Formula & Space group & System & Theory & Remark & Result & experimental value \\
\hline
MgAgGaTe$_3$ & Cm & - & r²SCAN & without LO-TO splitting & ω$_{max}$(Γ) 262 cm-1 & - \\
NiBiTe & P3m1 & - & optB88-vdW & - & calculated bandgap energy 0.00 eV & - \\
MgHgTe2 & P-4m2 & - & LDA (VWN) & - & calculated direct band gap 0.436 eV & - \\
LaLu$_2$F$_3$At$_6$ & Cm & - & r2SCAN+D3(BJ) & doubtful & m$_e$* 0.81 m_e & - \\
ordered Mg$_{0.2}$Cd$_{0.4}$Zn$_{0.4}$O & R3m & +2% biaxial strain in the (10-10) plane & r²SCAN & without LO-TO splitting & ω$_{max}$(Γ) 611 cm-1 & - \\
ordered Hf$_{0.5}$Zr$_{1.5}$Mo$_3$Cr & R3m & - & MACE-MPA-0 (machine-learned potential) & - & polycrystalline shear wave velocity 2.662 km s⁻¹; Debye temperature Θ$_D$ from the average sound velocity 342.8 K & - \\
Sr$_3$V$_2$O$_6$ & I4/mmm & - & PET-OMat-S (machine-learned potential) & - & G$_{VRH}$ 34.08 GPa; polycrystalline Young's modulus (Hill) 92.28 GPa; C$_{11}$ 143.3 GPa; C$_{12}$ 130.9 GPa; C$_{13}$ 55.43 GPa; C$_{33}$ 181.0 GPa & - \\
lithium tetraiodoaluminate (LiAlI$_4$) & I$\bar{4}$ & - & HSE06 & without LO-TO splitting & ω$_{max}$(Γ) 340 cm-1 & - \\
ordered Hf$_{0.5}$Zr$_{1.5}$ZnN & Cm & - & HSE06 & - & volume 16.0 Å³/atom & - \\
Hf$_2$TaSi$_6$ & C222 & - & rMS-RPBEl & - & volume 15.4 Å³/atom & - \\
scandia (Sc$_2$O$_3$) & C2/m & - & DD-RSH-CAM+SOC & - & calculated bandgap energy 7.05 eV & Sc2O3 (cubic, Ia-3): band gap = 6.0 eV \\
PNO2Cl6 & C2/m & - & optB88-vdW & - & lowest ω$_{opt}$(Γ) (< 0 if imaginary) -484.4 cm-1 & - \\
ScBiS$_3$ & R3c & +1.6% uniaxial strain along [1-100] & mTASK & - & calculated bandgap energy 2.69 eV & - \\
CaZrN$_2$ & R$\bar{3}$m & - & PET-OMAD-S (machine-learned potential) & - & G$_{VRH}$ 127.6 GPa; polycrystalline Young's modulus (Hill) 303.8 GPa; C$_{11}$ 351.4 GPa; C$_{12}$ 80.90 GPa; C$_{13}$ 68.27 GPa; C$_{33}$ 336.4 GPa & - \\
SrLa2S2H4 & I4/mmm & - & SOGGA & - & volume 16.7 Å³/atom & - \\
Mo$_7$Ir & I4/mmm & - & PBEsol & - & lowest ω$_{opt}$(Γ) (< 0 if imaginary) 73.95 cm-1 & - \\
In3GaAs4 & P-4m2 & +0.75% biaxial strain in the (110) plane & r²SCAN & without LO-TO splitting & ω$_{max}$(Γ) 245 cm-1 & - \\
Mg$_2$AsN$_3$ & Cmc2$_1$ & - & r2SCAN+SOC & - & calculated direct band gap 3.435 eV & - \\
Ta2VCN2 & Cm & - & PBEsol & - & E$_{form}$ -0.97 eV atom⁻¹ & - \\
HfPd$_4$Au & F$\bar{4}$3m & - & r2SCAN+rVV10 & - & E$_{form}$ -0.44 eV atom⁻¹ & - \\
Hf$_2$TiSe$_6$ & R$\bar{3}$ & +1.5% biaxial strain in the (0001) plane & r2SCAN+rVV10 & - & calculated bandgap energy 0.37 eV & - \\
RbCl2 & I4/mmm & - & WC & - & E$_{form}$ -1.40 eV atom⁻¹ & - \\
TiNi$_2$Al & I4/mmm & - & optB86b-vdW & - & calculated bandgap energy 0.00 eV & TiNi2Al (Heusler, Fm-3m): band gap = 0 eV (a metal, no gap) \\
chalcopyrite cadmium tin phosphide & I$\bar{4}$2d & +2.25% shear strain between [001] and [100] & PBEsol & - & strain energy per atom 1.623 meV per atom; shear stress 0.923 GPa & - \\
Rb$_4$HCl$_2$Br & P2/m & +0.5% uniaxial strain along [100] & B1WC & - & volume 35.2 Å³/atom & - \\
Ti$_3$In & P4/mmm & - & HSE12s & - & density of states within about 0.2 eV of the Fermi energy 0.698 states/eV per atom; ⟨v$_F$⟩ 3.792 10⁵ m/s & - \\
ordered Ga$_{0.2}$Al$_{0.8}$N & I4/m & - & HSE06 & - & calculated bandgap energy 4.86 eV & - \\
LuAlTa$_2$O$_8$ & P2/m & - & r²SCAN & - & E$_{form}$ -3.30 eV atom⁻¹ & - \\
VW$_2$CN$_2$ & Amm2 & - & PBEsol & - & aggregate compressional wave velocity V$_P$ 7.365 km s⁻¹; polycrystalline shear wave velocity 4.358 km s⁻¹; Debye temperature Θ$_D$ from the average sound velocity 675.8 K & - \\
Ca2La4Sn2CN & I4/mmm & - & PBEsol & - & volume 25.6 Å³/atom & - \\
NaCaAs & F$\bar{4}$3m & - & LDA & - & volume 26.1 Å³/atom & - \\
Cu4Si & I4/m & - & PET-MAD-S 1.6 (machine-learned potential) & - & lowest ω$_{opt}$(Γ) (< 0 if imaginary) 128.9 cm-1 & - \\